Ru3Ir3Co in R3m / r²SCAN / total magnetic moment per atom: 0.3 μ_B/atom
Zr3C2O (010) in C2/m, 14.7 Å thick / HISS (remark: doubtful: it includes the strain energy of another functional's geometry) / surface energy: 2.5 J m-2
Y2Zn2Al (100) in P4/mbm, 6.9 Å thick / WC (remark: doubtful: it includes the strain energy of another functional's geometry) / surface energy: 1.5 J m-2
AgSn2Bi (001) in Cmcm, 4.3 Å thick / GGA-PBEsol / near-Fermi-level density of states (DOS, window half-width ≈ 0.2 eV): 0.455 states/eV per atom
K3CaHP2O8 in C2/m, silicon dopant on a phosphorus site, 1 of 8 replaced / GGA-PBEsol / calculated largest energy gap near the Fermi level: 4.962 eV / calculated highest occupied to lowest unoccupied eigenvalue gap: 0.000 eV
Y6Ru5Ag, (001) film, about 7 Å thick ({110} on the underlying cubic axes), with Fe for the outermost Ru / GGA-PBEsol / avg. NN distance rNN: 2.835 Å / vertical distance between the top and bottom atoms: 4.978 Å / first-neighbor distance from a substitutional site to the film's host atoms: 2.713 Å
TiAl3Cu12 in Fmm2 / EAM (force field) (remark: doubtful: it relaxed to a cell whose proportions differ from the given one's by over 8%) / incompressibility: 97 GPa
Co2FeAl in Fm-3m, Ru substituting for Co, 12.5% Ru / r²SCAN / cell length a: 5.702 Å / average nearest-neighbor distance at the 8-coordinate dopant site: 2.503 Å / change in cell volume per atom: 2.281 %